Computed values

1. BeTa2 in I4/mcm: revPBE (remark: doubtful: it includes the strain energy of another functional's geometry) energy of formation -0.18 eV per atom
2. HfSiO4 in F-43m: RPBE (remark: doubtful: it includes the strain energy of another functional's geometry) energy of formation -3.00 eV per atom [measured: HfSiO4 (hafnon (zircon structure), I41/amd): formation enthalpy = -2050.6 kJ/mol, or -3.5422 eV/atom (298 K, drop solution calorimetry)]
3. AsGa3P2 in Cmc2_1: PET-OMAD-S (machine-learned potential) energy of formation -0.37 eV per atom
4. MoO6Ta2V in R3: r²SCAN+rVV10 (remark: doubtful: it includes the strain energy of another functional's geometry) energy of formation -2.42 eV per atom
5. Al3InO6 in Pc: SevenNet-0 (machine-learned potential) energy of formation -2.57 eV per atom
6. Ca3CdMgO5 in Imm2: MACE-MPA-0 (machine-learned potential) energy of formation -2.61 eV per atom
7. C2TaV in P4/mmm: DFT (r2SCAN) energy of formation -0.61 eV per atom
8. InNaPbPt in F-43m: PET-OMAD-S (machine-learned potential) energy of formation -0.21 eV per atom